{"compound": "HfZrC2", "space_group": "R-3m, rhombohedral", "system": "neutral antisite zirconium on the hafnium sublattice (Zr_Hf), biaxially strained by +1% in the (0001) plane ({111} in cubic notation), cell of 32 atoms, elemental reference states", "method": "DFT (PBE)", "defect formation energy [eV]": 0.10}
{"compound": "MgZnO2", "space_group": "R-3m", "system": "neutral Zn vacancy, 28-atom cell, from the pure elements", "method": "DFT (r2SCAN)", "defect formation energy [eV]": 5.46}
{"compound": "NbWCN", "space_group": "Pmm2", "system": "neutral C-on-N antisite, 32-atom cell", "method": "DFT (r2SCAN)", "density of states within about 0.4 eV of the Fermi energy [states/eV per atom]": 0.145}
{"compound": "TiSi", "space_group": "Cmmm", "system": "(100) surface, 5.4 Å film", "method": "r2SCAN+rVV10", "surface energy σ [J/m²]": 1.85}
{"compound": "C40 niobium disilicide", "space_group": "P6222, hexagonal", "system": "(0001) facet, thickness t = 8.8 Å", "method": "revPBE", "remark": "doubtful: it includes the strain energy of another functional's geometry", "surface energy σ [J/m²]": 2.10}
{"compound": "CsBa2PI2", "space_group": "P-6m2, hexagonal", "system": "sulfur-for-iodine substitution (S_I), substitution level 1/8", "method": "DFT-LDA", "energy of substitution [eV]": 1.16}
{"compound": "InNbO4", "space_group": "P2/c", "system": "(001) surface, 7.8 Å film", "method": "DFT (PBE)", "E_vac − E_VBM [eV]": 6.55}
{"compound": "ScInN2", "space_group": "P3m1", "system": "O substituting for N (next to 3 In and 1 Sc), under +3.6% of biaxial strain in the (0001) plane, 1 in 18", "method": "DFT-LDA", "calculated width of the largest electronic gap close to EF [eV]": 0.725, "calculated ε(lowest unoccupied) − ε(highest occupied) [eV]": 0.000}
{"compound": "In2GaAlP4", "space_group": "R3m", "system": "neutral P-on-Ga antisite, 32-atom cell, from the pure elements", "method": "DFT-LDA", "remark": "doubtful: it includes the strain energy of another functional's geometry", "defect formation energy [eV]": 2.23}
{"compound": "MgZnHf2O6", "space_group": "R3, rhombohedral", "method": "DFT (PBE)", "polycrystalline transverse sound velocity [km s⁻¹]": 3.300, "θD^el [K]": 482.0}
{"compound": "Li2ClF", "space_group": "P4/mmm, tetragonal", "system": "(110) facet, thickness t = 4.8 Å", "method": "r2SCAN+D3(BJ)", "remark": "doubtful: the cells may differ in a second way, such as a distortion that only some of them made, so their differences needn't come from the stated change", "E_vac − E_VBM [eV]": 8.10}
{"compound": "MgZnScAl3O8", "space_group": "R3m", "method": "SevenNet-l3i5 (machine-learned potential)", "polycrystalline transverse sound velocity [km s⁻¹]": 4.666, "θD^el [K]": 710.5}
{"compound": "SrGaSiH", "space_group": "P3m1, trigonal", "method": "DFT (PBEsol)", "remark": "doubtful: it includes the strain energy of another functional's geometry", "formation energy per atom [eV atom⁻¹]": -0.46}
{"compound": "EuGeN2", "space_group": "P3m1, trigonal", "method": "PET-OMat-S (machine-learned potential)", "elastic tensor component C44 [GPa]": 7.88, "VRH Poisson's ratio": 0.426, "aggregate compressional wave velocity VP [km s⁻¹]": 3.940, "polycrystalline transverse sound velocity [km s⁻¹]": 1.415, "θD^el [K]": 188.8}
{"compound": "BiSb3S3Te3", "system": "atomically thin sheet", "method": "DFT (PBE)", "remark": "doubtful", "E_vac − E_VBM [eV]": 4.98}
{"compound": "Si2CGe", "space_group": "Pmm2", "system": "neutral Ge vacancy (site 3 of 3), 32-atom cell", "method": "DFT (PBEsol)", "avg. 1NN radial relaxation around the defect (+ outward, − inward) [Å]": -0.416, "largest displacement of a host atom [Å]": 0.483}